We ran the study of a magnetic slab (r²SCAN) on Cu₃O₄ (P2₁/c) and found that its rise of the most magnetic element's moment at the face is -0.19 μB.